First-principles data

crystal; symmetry; system; theory; remark; me* [m_e]
Al3LuO6; R3; (11-20) biaxial strain, ε = +2.25%; PBE+D3; -; 0.35
Sn2Hf2SeS7; P1; (001) biaxial strain, ε = +1%; DFT (PBEsol); doubtful: the gap is so narrow that the bands may be inverted; 0.49
MgB2ZrO6; R-3; -; DFT (PBE); doubtful; 2.69
MoWO6; Pmn2_1; (010) biaxial strain, ε = +2%; rev-vdW-DF2; -; 1.03